wurtzite ZnO in P63mc, Pt on Zn's site, net spin 1 μB at charge +1 and 0 μB at charge 0 by HISS + one-dimensional multiphonon theory with HSE06 coupling (remark: the spin is unsure; from an extrapolated curve; such values missed their lab check badly, and real capture can be far faster) => hole capture cross section by direct multiphonon emission at 300 K for the defect in charge state 0 5.5e-20 cm²
bare ruthenium (0001) substrate, band of the bend of CH bonded to two C and Ru (mixed with the C-C stretch of CH bonded to two C and Ru; the highest in wavenumber of 7 such; 2 modes per cell) at the reacting site after the step RuCp2 → Ru(C5H5)* + C5H5*, 1.0 nm² surface cell by r2SCAN+rVV10 (remark: such values missed their lab check in r2SCAN+rVV10; the product may have lower forms) => harmonic band position averaged over modes with intensities as weights 1441 cm^-1, harmonic frequency ω of the deuterated analog (D for H) 1323 cm^-1
hydroxylated monoclinic HfO2(-111), with 2.3 terminal OH and 2.3 bridging OH per nm², surface O atom (bonded to 2 Hf, and to Cu of the adsorbate; 0.7 Å below the adsorbate-free surface's top heavy atom) beside the adsorbed product of the step O-H* + Cu(hfac)(vtms) → O-Cu(vtms)* + Hhfac (vtms = vinyltrimethylsilane), coverage 0.76 per nm² by r2SCAN+rVV10 (remark: the product may have lower forms) => O-Hf bond length (min) 2.03 angstrom, largest bond length d(O–Hf) 2.06 angstrom, O–Cu(ads) bond length 1.90 angstrom
tantalum nitride in P-62m, #189, ε-phase, tensile loading axis [2-1-10], lateral and shear stresses relaxed by r2SCAN meta-GGA => [0001] lateral strain at a longitudinal tensile strain of 20.9% -1.9 %, [0001] lateral strain at a longitudinal tensile strain of 21.2% -1.9 %, [0001] lateral strain at a longitudinal tensile strain of 22.5% -1.8 %
amorphous Ga-Zn oxide (Ga:Zn = 1:1), Zn atom (bonded to 4 O; 3.95 Å from the defect) at interstitial H (charge -1; as H on metal; nearest metals Zn at 1.6 Å, Zn at 1.8 Å, Ga at 3.1 Å, Ga at 3.1 Å and Zn at 3.3 Å) by HSE06 on r2SCAN geometries (remark: such values missed their lab check; a learned potential made the glass; usually not the lowest form at this charge) => ⁶⁷Zn C_Q 26.2 MHz
zinc-blende GaP in F-43m, Cr on Ga's site, charge 0, spin 3/2, about C3v symmetry, nucleus: Ga with 4 P at 2.35 to 2.36 Å, 3.81 Å from the atom with the most spin, mean of 3 alike by PBEsol on HSE06 geometries => spin-up minus spin-down electron count in the atom's Voronoi cell 0.009 electrons
θ-alumina in C2/m, #12, magnesium–hydrogen defect pair (Mg_Al–H_i), charge -1, spin 1/2, on the Al site with 6 O at a mean 1.93 Å, about C1 symmetry, nucleus: Mg with 6 O at 1.97 to 2.12 Å, part of the defect, 2.52 Å from the atom with the most spin by HSE06 hybrid DFT (remark: this charge is never the stable one) => e²qQ/h for ²⁵Mg 5.57 MHz, η_Q 0.56, spin-up minus spin-down electron count in the atom's Voronoi cell -0.002 electrons
reaction Al(C2H5)(MeCp)* → Al(MeCp)* + C2H5* on Al-terminated D023-ZrAl3(110) by rev-vdW-DF2 (remark: this method missed its lab check) => transition-state energy relative to the adsorbed reactant 0.09 eV
hexagonal germanium dioxide, oxygen-site phosphorus (P_O) by DD-RSH-CAM (remark: the host's gap may be too wide; this method missed its lab check) => E_c − ε(+/3+) 3.90 eV
CH3CH2OH(ads) → CH2CH2OH(ads) + H(ads) on Me-amd-precovered (2.5 nm⁻²) Ir(111), 1.61 nm² cell, Me-amd: N,N'-dimethylacetamidinate by RPBE//rev-vdW-DF2 => transition-state energy relative to the adsorbed reactant 1.45 eV, E_a of the reverse step, with the products adsorbed apart as the reference 0.52 eV
dissociation of adsorbed CH2CHCCH into adsorbed CHCHCCH and H on Mo/Si-terminated tetragonal MoSi2(110) by RPBE//rev-vdW-DF2 => transition-state energy relative to the adsorbed reactant 0.68 eV, apparent activation energy relative to the gas-phase reactant -1.47 eV
a rearranged form of bare β-Si3N4(0001), after adsorbing 0.7 HF per nm², 1.50 nm² cell by r2SCAN+rVV10 => highest occupied state of the slab's upper half relative to the vacuum level -6.21 eV, conduction band edge of the slab's upper half on the absolute (vacuum) scale -2.96 eV
a 3-layer stack of α-In2Se3-type In2S3 (fourfold side up) in AcBbA BaCcB CbAaC stacking, sites lettered from the bottom, anions in capitals by optB86b-vdW (remark: not checked against measurements) => a (constrained to the monolayer lattice constant a_ML) 3.882 angstrom
amorphous In-Ga-Zn-O (In:Ga:Zn = 4:2:3), H atom (neighbours In at 1.80 Å (which has 4 O), Zn at 1.85 Å (3 O); nearest O at 2.80 and 2.81 Å) at an O vacancy holding one H (charge 0; as H on metal; the missing O was bonded to 2 In and 1 Zn; nearest metals Zn at 1.8 Å, In at 1.8 Å, In at 3.3 Å, Ga at 3.5 Å and In at 3.5 Å) by HSE06 on r2SCAN geometries (remark: a learned potential made the glass; it may ionize in a larger cell; this form is never the stable one in HSE06) => integrated s spin density within the atom's PAW sphere 0.004 electrons
clean β-Ga2O3(010) slab, band of the skeletal bend at Mo bonded to Cl and four O (mixed with the skeletal bend at Ga bonded to Cl and three O; one mode per cell) at the reacting site after the step MoO2Cl2 → MoO2Cl* + Cl*, 1.4 nm² surface cell by rev-vdW-DF2 (remark: such values missed their lab check in r2SCAN+rVV10; other bonds also changed, which the equation doesn't show; the product may have lower forms; less sure, as it couples to atoms that were held) => ω_harm 435 cm^-1
parallel-plate capacitor of wurtzite-type Al0.67Sc0.33N(0001) with both Mo(110) plates grounded, 8 cation planes thick, ordered alloy with zigzag chains of the rarer cation, bcc Mo strained to fit the film, abrupt single-domain model, with 1/3 H added for each outermost cation at its top interface, at the bottom electrode by LDA on r2SCAN+rVV10 geometries (remark: the same calculation in r2SCAN+rVV10 missed its lab check; includes any change in the interface's bonding) => electron barrier change ΔΦ_n upon polarization switching (away from the electrode minus toward it) -0.27 eV